At the ωB97X-D3(BJ) level, gaseous MnF⁻ (sextet, anion of: manganese monofluoride) shows a distance between Mn and F of 1.908 angstrom.